Calculated properties

r²SCAN + spin-orbit coupling run on NiP2Se6 (C2, monoclinic), holes (remark: The undoped crystal's own electrons and holes change the coefficient by 10 μV/K or more up to 10¹⁸ per cm³ at 300 K, up to 10²⁰ at 600 K and up to 10²¹ at 900 K, and the second set's often at heavier doping and lower temperature too. Those values, of which some even have their sign reversed, hang on the gap, and on giving electrons and holes the same relaxation time. r2SCAN usually makes a gap too narrow. HSE06 gives these bands a gap of 0.56 eV) finished: thermopower at 600 K for a doping level of 1e+18 cm⁻³ = 7 μV/K, thermopower at 600 K for a doping level of 1e+19 cm⁻³ = 55 μV/K, thermopower at 600 K for a doping level of 1e+20 cm⁻³ = 214 μV/K, thermopower at 600 K for a doping level of 1e+21 cm⁻³ = 130 μV/K
r²SCAN + spin-orbit coupling run on Cs2KAl3F12 (R-3m), holes (remark: The holes are so heavy that they may hop rather than move in bands, which the calculation assumes) finished: thermopower at 600 K for a doping level of 1e+18 cm⁻³ = 901 μV/K, thermopower at 600 K for a doping level of 1e+19 cm⁻³ = 703 μV/K, thermopower at 600 K for a doping level of 1e+20 cm⁻³ = 504 μV/K, thermopower at 600 K for a doping level of 1e+21 cm⁻³ = 305 μV/K
r²SCAN + spin-orbit coupling run on HfS2 (Fd-3m), holes (remark: The undoped crystal's own electrons and holes change the coefficient by 10 μV/K or more up to 10¹⁸ per cm³ at 900 K, and the second set's often at heavier doping and lower temperature too. Those values hang on the gap, and on giving electrons and holes the same relaxation time. r2SCAN usually makes a gap too narrow. HSE06 gives these bands a gap of 1.37 eV) finished: thermopower at 900 K for a doping level of 1e+18 cm⁻³ = 312 μV/K, thermopower at 900 K for a doping level of 1e+19 cm⁻³ = 520 μV/K, thermopower at 900 K for a doping level of 1e+20 cm⁻³ = 333 μV/K, thermopower at 900 K for a doping level of 1e+21 cm⁻³ = 161 μV/K
r²SCAN + spin-orbit coupling run on ZrGeTe (P4/nmm, tetragonal) (remark: The undoped crystal's own electrons and holes change the coefficient by 10 μV/K or more up to 10²¹ per cm³ at 300 K, up to 10²¹ at 600 K and up to 10²¹ at 900 K, and the second set's often at heavier doping and lower temperature too. Those values, of which some even have their sign reversed, hang on the overlap, and on giving electrons and holes the same relaxation time. r2SCAN can close a real gap. HSE06 gives these bands no gap) finished: equilibrium electron-hole pair density of the undoped crystal at room temperature = 7.5e+20 cm^-3, equilibrium electron-hole pair density of the undoped crystal at 600 K = 7.9e+20 cm^-3, equilibrium electron-hole pair density of the undoped crystal at 900 K = 8.6e+20 cm^-3
r2SCAN run on CaSF (Cmce, orthorhombic) finished: F_vib including zero-point energy at 50 K = 42 meV atom⁻¹, F_vib including zero-point energy at 100 K = 40 meV atom⁻¹, F_vib including zero-point energy at 200 K = 27 meV atom⁻¹, F_vib including zero-point energy at 298 K = 5 meV atom⁻¹, F_vib including zero-point energy at 600 K = -106 meV atom⁻¹, F_vib including zero-point energy at 1000 K = -311 meV atom⁻¹
r²SCAN+U and HSE06 run on Ca2MnO4 (I41/acd, tetragonal) finished: static dielectric constant ε_0 = 21.6
r²SCAN and HSE06 run on Ba4InIrO8 (Cmmm) finished: electronic part of the relative permittivity (ε_el) = 4.42, ionic dielectric constant ε_ion = 15.9, real part of the refractive index = 2.10, n_max − n_min = 0.020, reflectance in the transparent region below the gap = 0.126, electronic polarizability volume = 29.2 Å³ per formula unit
r2SCAN run on Sm2SnS5 (Pbam, orthorhombic), 300 K finished: κ_L = 3.4 W/m·K, isotopically pure lattice thermal conductivity = 3.5 W/m·K, phonon thermal conductivity for a grain size of 100 nm = 2.5 W/m·K, thermal diffusivity α (lattice only) = 1.9 mm²/s, constant-volume volumetric heat capacity ρc_v = 1.77 MJ/(m³ K), mode-heat-capacity-weighted average anharmonic linewidth as a percentage of frequency = 1.9